1. AlInMg [#107], neutral In vacancy defect, 27-atom cell: r²SCAN density of states within about 0.4 eV of the Fermi level 0.421 states/eV per atom
2. WTa6C7 [#2], neutral H interstitial, 42-atom cell: GGA-PBEsol (remark: doubtful: it relaxed to a cell whose proportions differ from the given one's by over 8%) density of states within about 0.4 eV of the Fermi level 0.323 states/eV per atom
3. Al4Fe7Ge6 [#229], Co substitutional on Fe (6-fold site), 1 in 14: r2SCAN+rVV10 (remark: doubtful) density of states within about 0.4 eV of the Fermi level 0.399 states/eV per atom, spin polarisation near the Fermi level -52.65 %, net spin moment of the cell 17.8 μB, largest spin moment on one atom 1.885 μB
4. Pd3Pt3Y2 [#47]: HSE12s density of states within about 0.4 eV of the Fermi level 0.384 states/eV per atom